First-principles data

[r2SCAN+rVV10] amorphous SiO2 surface with a coverage of 4.1 OH/nm², etch step (*O)3Si(OH) + HCOOH(g) → (*O)2Si(OCHO)(OH) + *OH (HCOOH breaking the Si-O back bond), initial coordination shell of the reacting Si: 4 O at 1.59, 1.62, 1.64 and 1.65 Å, scissile bond 1.62 Å, supercell area 1.45 nm² (remark: one patch of a glass that a learned potential made; one site of one small amorphous model; the saddle may be that of another motion; the surface is metastable, as it has a lower form; charges from the smooth valence density): total Bader charge of the gas-derived atoms at the transition state = -0.15 e
[r2SCAN+rVV10] bare β-Si3N4(0001), reaction ZnEt2 → ZnEt* + Et* (dissociative adsorption), calculated in a cell of 1.50 square nanometers (remark: charges from the smooth valence density): total Bader charge of the atoms that came from the gas (with the products adsorbed) = -0.06 e